Computed values

Calculations on monoclinic LuScGe2O7 (C2) with DFT (PBE) (remark: doubtful: it includes the strain energy of another functional's geometry) yield a formation energy per atom of -2.50 eV per atom. With PET-OMAD-S (machine-learned potential), we obtain for tetragonal PtHgIn (P4_2/mmc) a formation energy per atom of -0.22 eV per atom. Calculations on a sheet of ZrAsBr (P3m1) (1 layer) with PET-OMAD-S+D3(BJ) (machine-learned potential) yield a formation energy per atom of -0.88 eV per atom. With r2SCAN+rVV10, we obtain for monoclinic Sb2SeTe2 (Cm) (remark: doubtful: it includes the strain energy of another functional's geometry) a formation energy per atom of -0.18 eV per atom.